- hexagonal La2O3: G0W0 with the Bethe-Salpeter equation (from r2SCAN) lowest direct exciton energy (G0W0+BSE) 5.45 eV, computed E_b of the optical-gap exciton 0.46 eV
- Mg4TiN4 [P-1]: G0W0 with the Bethe-Salpeter equation (from r2SCAN) lowest direct exciton energy (G0W0+BSE) 2.96 eV, computed E_b of the optical-gap exciton 0.21 eV
- Ba2ZnSi2O7 [C2/c]: G0W0 with the Bethe-Salpeter equation (from r2SCAN) lowest direct exciton energy (G0W0+BSE) 6.46 eV, computed E_b of the optical-gap exciton 0.71 eV
- GaPSe2S2 [P222]: G0W0 with the Bethe-Salpeter equation (from r2SCAN) lowest direct exciton energy (G0W0+BSE) 2.46 eV, computed E_b of the optical-gap exciton 0.78 eV
- LiSnSe2 [Cm]: G0W0 with the Wannier-Mott model (from r2SCAN) (remark: with the binding by the Wannier-Mott model) lowest direct exciton energy (G0W0+BSE) 2.50 eV
- layered perovskite Sr2TiO4: G0W0 with the Bethe-Salpeter equation (from r2SCAN) lowest direct exciton energy (G0W0+BSE) 3.87 eV, computed E_b of the optical-gap exciton 0.43 eV